Calculated properties

Formula, Space group, System, Method, Remark, Result, measured
1T-TiTe₂, "P3̄m1, no. 164", under 2 GPa pressure, LDA, -, density of states within about 0.2 eV of the Fermi energy 0.481 states/eV per atom; average electron speed at the Fermi level 4.719 10⁵ m/s, -
trigonal AuAgSn₂, "P3̄m1, no. 164", -, vdW-DF-cx, -, density of states within about 0.2 eV of the Fermi energy 0.366 states/eV per atom; average electron speed at the Fermi level 10.52 10⁵ m/s, -
monoclinic Nb₃Mo₂N₅, "C2/m, no. 12", -, LDA, -, density of states within about 0.2 eV of the Fermi energy 0.497 states/eV per atom, -
tetragonal Ge₃Si₂C, "I4̄m2, no. 119", -, PW91, doubtful, density of states within about 0.2 eV of the Fermi energy 0.051 states/eV per atom, -
tetragonal Mn₂Co₃Au₃, "P4̄m2, no. 115", -, PW91, -, density of states within about 0.2 eV of the Fermi energy 0.769 states/eV per atom; electron spin polarization in an energy window around E_F -44.04 %; maximum spin magnetic moment on a single atom 3.596 μB, -
trigonal Hf₆O, "P3̄1m, no. 162", -, WC, -, density of states within about 0.2 eV of the Fermi energy 0.513 states/eV per atom, -
monoclinic CoZrNi₂Si₄, "Pm, no. 6", -, r2SCAN, -, density of states within about 0.2 eV of the Fermi energy 0.420 states/eV per atom, -
monoclinic PdNi₃Ge₂Si₂, "Pm, no. 6", biaxially strained by -0.75% in the (010) plane, PBE, -, density of states within about 0.2 eV of the Fermi energy 0.292 states/eV per atom; E(ε) − E(0) 0.808 meV per atom; average in-plane stress (tensile positive) -1.321 GPa, -
cubic OsCo, "Pm3̄m, no. 221", -, PW91, -, density of states within about 0.2 eV of the Fermi energy 1.613 states/eV per atom; average electron speed at the Fermi level 3.111 10⁵ m/s; electron spin polarization in an energy window around E_F -63.31 %; maximum spin magnetic moment on a single atom 1.222 μB, -
monoclinic Pt₃PdGe₂Si₂, "Pm, no. 6", "(010) in-plane biaxial strain of +1.5%, no out-of-plane cell relaxation", r2SCAN, -, density of states within about 0.2 eV of the Fermi energy 0.262 states/eV per atom; E(ε) − E(0) 7.624 meV per atom; average in-plane stress (tensile positive) 5.054 GPa, -
monoclinic Ag₂CuSn, "P2₁/m, no. 11", biaxially strained by +2.4% in the (001) plane, PBEsol+D3(BJ), "doubtful: the k-mesh, or the interpolation on it, may be too coarse", density of states within about 0.2 eV of the Fermi energy 0.274 states/eV per atom, -
rhombohedral In₄Se₃, "R3̄m, no. 166", -, PW91, -, density of states within about 0.2 eV of the Fermi energy 0.426 states/eV per atom, -
In2NSb, R3m, -, LDA, -, density of states within about 0.2 eV of the Fermi energy 0.326 states/eV per atom, -
Sn, Ia-3, -, r2SCAN, -, density of states within about 0.2 eV of the Fermi energy 0.235 states/eV per atom, -
Co4NiGe, P-6m2, at 7.5 GPa, PBEsol, -, density of states within about 0.2 eV of the Fermi energy 1.281 states/eV per atom; electron spin polarization in an energy window around E_F -62.12 %; maximum spin magnetic moment on a single atom 1.440 μB, -
ReSTe, P-6m2, -, LDA, -, density of states within about 0.2 eV of the Fermi energy 0.864 states/eV per atom; maximum spin magnetic moment on a single atom 0.000 μB, -
In4GaAs2Bi3, I-4m2, on the lattice of In4GaAs2Sb3, PBE, doubtful, density of states within about 0.2 eV of the Fermi energy 0.105 states/eV per atom, -
orthorhombic ScMoGa₂, "Pmm2, no. 25", biaxially strained by +2% in the (001) plane, SCAN, -, density of states within about 0.2 eV of the Fermi energy 0.599 states/eV per atom; average electron speed at the Fermi level 3.407 10⁵ m/s; E(ε) − E(0) 8.574 meV per atom; average in-plane stress (tensile positive) 3.892 GPa, -
hexagonal ordered Hf₀.₅Zr₀.₅, "P6̄m2, no. 187", -, r2SCAN+SOC, -, density of states within about 0.2 eV of the Fermi energy 0.754 states/eV per atom; average electron speed at the Fermi level 3.586 10⁵ m/s, -
ScVMo2, P2/m, "+3% biaxial strain in the (010) plane, other dimensions held", optB88-vdW, -, density of states within about 0.2 eV of the Fermi energy 1.069 states/eV per atom; average electron speed at the Fermi level 3.518 10⁵ m/s, -
α-Co, -, -, PBE, -, density of states within about 0.2 eV of the Fermi energy 0.893 states/eV per atom; average electron speed at the Fermi level 3.358 10⁵ m/s; electron spin polarization in an energy window around E_F -65.70 %; maximum spin magnetic moment on a single atom 1.591 μB, "ordered moment 1.72 μB (for Co, 0 K, neutron diffraction)"
cubic Cu₂AuIn, "F4̄3m, no. 216", -, PBE, -, density of states within about 0.2 eV of the Fermi energy 0.264 states/eV per atom; average electron speed at the Fermi level 12.85 10⁵ m/s, -
rhombohedral Os₂MgZn₄Ga, "R3̄m, no. 166", -, r2SCAN, -, density of states within about 0.2 eV of the Fermi energy 0.379 states/eV per atom, -
AlNi, R-3m, -, PBE, -, density of states within about 0.2 eV of the Fermi energy 0.389 states/eV per atom; average electron speed at the Fermi level 6.466 10⁵ m/s, -